Calculated properties

- Cu$_{2}$TeCl$_{6}$ [R$\bar{3}$, No. 148]: r2SCAN+rVV10 mean Cu Bader volume 15.3 Å3, mean Te Bader volume 18.1 Å3, mean Cl Bader volume 27.1 Å3
- BaSn$_{2}$O$_{3}$ [Pnn2, No. 34]: r²SCAN average Ba Bader charge 1.60 e, average Sn Bader charge 1.25 e, average O Bader charge -1.37 e